Computed values

hexagonal lanthanum(III) oxide in P-3m1, H at an interstitial site, charge +1, Cs symmetry, atom: the defect's H, with 1 O and 3 La as neighbours | r2SCAN (remark: the structure may be metastable in r2SCAN) | d(H···O) to the closest acceptor that O–H points towards: 2 Å | O···O separation in the O–H···O contact with the nearest acceptor that the bond faces: 2.95 Å | O-H···O angle to the nearest acceptor that the O-H bond points toward: 164 deg
HfZrO4 in Pc, interstitial H next to interstitial O, polar orthorhombic phase, Hf and Zr in alternate (001) planes, charge -1, at a 3-fold site of O, C1 symmetry | r2SCAN (remark: further local modes may be missing) | H···O distance from the defect H atom to the nearest acceptor it points toward: 1.605 Å | bond length r(O–H) in the defect centre: 0.985 Å | total spin moment m_spin: 0 Bohr magnetons